DFT results

We ran r2SCAN+U on NiMn2Cl6 (C2/m) and found that its volume is 21.7 Å³ per atom.
We ran DFT-HSE06 on RbCuF6 (R-3m) and found that its theoretical least direct gap is 2.66 eV.
When V2SI2 (I4mm) is calculated with r2SCAN+rVV10, the energy of formation is -0.76 eV per atom.
We ran DFT-PBE on Ta4VSi3 (I4/mcm) (no spin) and found that its energy of formation is -0.60 eV per atom.
When Mn4FeIr3 (P4/mmm) is calculated with DFT-r2SCAN (remark: the magnetic order is undecided), the largest atomic moment is 3.57 μB, the magnetisation is 0.29 T, the size of the spin polarisation at Fermi level is 24 % and the lead of parallel spins over the best other order is -201 meV per magnetic atom.
We ran DFT-HSE06 on Li2HfN2 (R-3m) and found that its theoretical band gap is 2.34 eV.
We ran DFT-r2SCAN on ordered Ba0.75Sr0.25IF (P4mm) and found that its volume is 28.8 Å³ per atom.
We ran DFT-r2SCAN on La2SiB7 (Cmmm) and found that its net moment is 0.00 μB per atom.
When CsTlO2 (P63/mmc) is calculated with r2SCAN+rVV10, the volume is 17.9 Å³ per atom.
We ran DFT-PBE on TmNiB2 (Pnma) and found that its shear modulus is 96 GPa and its Young's modulus is 239 GPa.
When PrMg2PdSi (I4/mmm) is calculated with DFT-r2SCAN, the energy of formation is -0.64 eV per atom.
We ran DFT-r2SCAN on RbCo2As2 (I4/mmm) and found that its volume is 20.2 Å³ per atom.
When FeAlMoO4 (Imma) is calculated with r2SCAN+U, the volume is 10.9 Å³ per atom.
We ran r2SCAN+rVV10 on ordered K0.5Na0.5AlS2 (I-4) and found that its energy of formation is -1.43 eV per atom.
When alpha-MnO2 (element: Mn) is calculated with PBEsol+U+V (U and V by linear response), the largest moment of an atom by PBEsol+U+V is 2.78 μB.
We ran DFT-r2SCAN on KSc(CO3)2 (R-3) and found that its shear modulus is 26 GPa and its Young's modulus is 67 GPa.
When tetragonal LaOCl is calculated with r2SCAN+D4, the net moment is 0.00 μB per atom.
We ran DFT-r2SCAN on KAu4Si (Cmcm) and found that its net moment is 0.00 μB per atom.
We ran r2SCAN+rVV10 on Cd13Sb10 (P-1) and found that its volume is 28.0 Å³ per atom.
We ran DFT-PBE on La2FeRhO6 (P21/c) and found that its largest atomic moment is 3.52 μB, its magnetisation is 0.00 T and its lead of parallel spins over the best other order is -60 meV per magnetic atom.
We ran DFT-PBE on Zr5Sn3Ge (P63/mcm) and found that its volume is 21.6 Å³ per atom.
When Li3BO3 (R3m) is calculated with DFT-HSE06, the theoretical least direct gap is 7.66 eV.
When SrPa2O6 (P3112) is calculated with DFT-r2SCAN, the net moment is 0.00 μB per atom.
We ran DFT-HSE06 on K2CuAuBr6 (P21) and found that its theoretical least direct gap is 0.96 eV.
When Ca2NI (P63/mmc) is calculated with DFT-HSE06, the theoretical band gap is 3.42 eV.
When Ba2Mn2BiAs3 (Imm2) is calculated with DFT-r2SCAN, the energy of formation is -0.93 eV per atom.
When BaSc2ZrS6 (P312) is calculated with r2SCAN+rVV10, the density is 3.17 g/cm³, the energy above competing phases is 27 meV/atom and the cohesive energy is 5.67 eV/atom.
When CaTc2Si2 (I4/mmm) is calculated with DFT-PBEsol, the volume is 16.9 Å³ per atom.
When KV4O8 (I4/m) (double counting: following, kelvin: 600) is calculated with PBEsol+DMFT at 600 K, paramagnetic, the paramagnet's gap by DMFT is 0.0 eV, the mass enhancement by DMFT is 3.2, the electronic heat capacity coefficient γ by DMFT, per formula unit is 117.5 mJ/(mol K²), the paramagnet's largest lasting local moment along one axis by DMFT is 1.1 μB and the largest instantaneous local moment along one axis by DMFT is 1.68 μB.
We ran r2SCAN+rVV10 on PbBiTh4N4 (Cmme) and found that its energy of formation is -1.67 eV per atom.
When Ca2MgPd2 (Immm) is calculated with DFT-r2SCAN, the volume is 22.6 Å³ per atom.
When Mn5O8(OH)2 (Cm) is calculated with PET-OMat, the rise of pressure for each kelvin at fixed volume and 300 K by a learned potential is 3.28 MPa/K.